DFT results

Calculations on the gas-phase dissociative ionization e⁻ + NHCl → NCl⁺ + H + 2 e⁻ with ωB97M-V//ωB97X-D3(BJ) (remark: not checked against measurements) yield a thermochemical threshold energy at 0 K of 14.12 eV.